Formula & Space group & Functional & States at the Fermi level [per eV per atom] \\
\hline
CaLaCuGe & F-43m & r2SCAN & 0.26 \\
Cr2Ni5Rh2 & C2/m & r2SCAN & 1.10 \\
Fe5Co3 & P4/mmm & r2SCAN & 0.28 \\
Sc3PTe2 & C2/c & r2SCAN & 0.60 \\